compound	symmetry	functional	result
NaBi₃O₄Cl₂	Amm2	r²SCAN	electron effective mass along a 0.38 m_0; m_e*[010] 0.39 m_0; electron m* (∥ c) 13 m_0
La2Cu	Cmcm	r²SCAN	formation energy per atom 0.0 eV/atom
Ru4Ir5	I4/mmm	r²SCAN	plasma frequency ω_p 7.79 eV; rms electron group velocity at E_F 6.21 ×10⁵ m/s; interconnect figure of merit ρλ 5.51 ×10⁻¹⁶ Ω m²; smallest intraband plasma frequency 7.58 eV; largest principal plasma frequency 8.19 eV; product of bulk resistivity and mean free path (ρ_0λ) along the optimal axis 4.99 ×10⁻¹⁶ Ω m²
Sc₆RhTe₂	P6̄2m	r²SCAN	density of states at the Fermi level 0.91 per eV per atom